First-principles data

crystal, system, method, V spin population
[VOCl(OH)(H2O)2] dissolved in water, "distorted trigonal bipyramidal, doublet", ωB97M-V/SMD//B3LYP-D4 with no outer waters, 1.11